Calculated properties

compound, space group, system, functional, WF [eV]
Ni2 P4 Sr1, No. 70, "(0 1 3) surface plane, spin-restricted", DFT-r2SCAN, 4.08
VNi5Cu2, I4/mmm, "(112) surface, no spin", DFT-r2SCAN, 4.72
Fe1 Ge3 Mn2, No. 65, (0 0 1) surface plane, DFT-r2SCAN, 4.94
Hf6ON, R-3, (01-12) surface, DFT-r2SCAN, 3.80
C2 Ga1 Nb5, No. 71, (0 0 1) surface plane, DFT-r2SCAN, 4.28
In1 Mg2 Pd3, No. 166, (02-21) surface plane, DFT-r2SCAN, 3.98
Hf6 Ni1 Sb2, No. 189, "(10-10) surface plane, spin-restricted", DFT-r2SCAN, 4.10
Ag5 Te4, No. 87, (1 0 0) surface plane, r2SCAN+rVV10, 4.90
Os1 Zr3, No. 121, (1 1 0) surface plane, DFT-r2SCAN, 3.56
Ba1 Li2 Mg10, No. 69, (0 2 1) surface plane, DFT-r2SCAN, 3.52
Ba6 Li2 Zn1, No. 69, (0 1 0) surface plane, DFT (LDA), 2.62
Al1 Mn3 Nb2, No. 194, (0001) surface plane, DFT-r2SCAN, 4.17